When the −0.5%-strained H2N–Si–Si(O)–H dimer configuration is calculated with Quantum ESPRESSO (PBE, equivalent core), the Si 2p core-level shift of the left atom is 0.47 eV and the 2p core-level shift (CLS) of the right-hand silicon atom is 0.65 eV.
We ran PBE on a (10-12)-oriented surface of BaAlGe in P-6m2 and found that its surface formation energy is 0.7 J m⁻².
We ran PBEsol on Cr3TcRu5Ge3 in P3m1 (remark: the magnetic order is undecided) and found that its max. atomic moment is 1.94 μ_B, its saturation magnetic polarisation Js is 0.00 T, its magnitude of the spin polarisation of the Fermi-level density of states is 0.0 % and its magnetic energy difference ΔE = E_other − EFM (lowest-energy other order) is -29 meV per magnetic atom.
We ran DD-r2SCANH on CaAl2O4 in P2_1/m and found that its computed bandgap energy is 8.2 eV.
We ran VASP (PBEsol) on silicon–germanium with 15% germanium content, grown at 900 °C and doped with boron to 10^20 atoms/cm³ and found that its common logarithm of the number of holes per cubic centimeter is 20.00, its log₁₀(solubility/cm⁻³) is 19.62 and its supersaturation (μ − μ_sat) is 0.113 eV.
When BeB2O4 in R-3 is calculated with r2SCAN, the ρ is 3.16 g/cc, the E_hull (compound itself excluded from the hull) is -25 meV/atom and the cohesive energy is 6.64 eV atom⁻¹.
We ran r2SCAN on Zn2ThSi4O12 in P4/nbm and found that its E_f is -2.9 eV atom⁻¹.
When Ti6Ga2C5 in P-3m1 is calculated with r2SCAN, the net magnetic moment μ is 0.0 Bohr magnetons per atom.
When GdCuO2 in R-3m is calculated with r2SCAN, the computed bandgap energy is 2.9 eV.
When SnTaS2 in P63/mmc is calculated with r2SCAN+rVV10, the ρ is 7.28 g/cc, the E_hull (compound itself excluded from the hull) is -19 meV/atom, the cohesive energy is 5.46 eV atom⁻¹ and the electronic DOS g(EF) is 0.24 per eV per atom. Experimentally, it has a density of 7.31 g/cm³ (density from cell, neutron powder diffraction).
We ran VASP (PBE) on Bi solute in (001)-oriented Ge (−2% strain) in contact with Sb at Δμ = −0.42 eV and found that its surface formation energy is 0.625 J m⁻², its potential at the clearing threshold is -0.615 eV, its separation from the nearest phase boundary is 0.20 eV and its energy of segregation is -1.66 eV.
When Hf2Tl2C in P-3m1 is calculated with r2SCAN+rVV10, the ρ is 13.59 g/cc, the cohesive energy is 5.63 eV atom⁻¹ and the electronic DOS g(EF) is 0.33 per eV per atom.
When β-Ga2O3 is calculated with r2SCAN+rVV10, the net magnetic moment μ is 0.0 Bohr magnetons per atom.
When Rb2Cu9S6 in Pmm2 is calculated with r2SCAN, the E_f is -0.4 eV atom⁻¹.
We ran r2SCAN+rVV10 on a (1 1 -1)-oriented surface of RuSb2Te in P-1 and found that its vacuum work function is 4.7 eV.
We ran PBEsol, harmonic on CsCe2N3 in P-3m1 and found that its softest optical mode frequency at q = 0 in GGA-PBEsol (negative if unstable) is 32 cm-1, its PBEsol maximum zone-center phonon frequency without the nonanalytic term is 465 cm-1, its minimum phonon wavenumber over wave vectors that double the unit cell (DFT-PBEsol, negative when imaginary) is 22 cm-1, its PBEsol frequency of the most unstable phonon mode (negative, or 0 if no mode is unstable) is 0 cm-1, its ω_max (PBEsol phonons) is 526 cm-1 and its average phonon frequency (PBEsol) is 220 cm-1.